compound  symmetry  case  method  result
Ga₂Al₂Ge₄TeSe₃  No. 160  -  r2SCAN+rVV10  bulk modulus 37 GPa
Pa₃Ge  No. 121  (101) slab  r²SCAN  surface energy 1.50 J/m2
half-Heusler TiCoSb  -  -  HSE  calculated least direct gap 2.42 eV
ZnTaNbO6  Cm  -  r²SCAN  volume 11.5 Å³/atom
Al5O3N3  Pmm2  -  r²SCAN  electronic permittivity by r2SCAN 3.36
Cu₂BeSiS₄  No. 121  -  r²SCAN  magnetic moment 0.00 μB/atom
Ag2HgSiO4  Fmm2  -  HSE  calculated band gap 1.05 eV
TmAl₂Ge₂  No. 129  -  r²SCAN  density 6.14 g/cm³; energy above competing phases 274 meV/atom; states at Fermi level 0.32 per eV per atom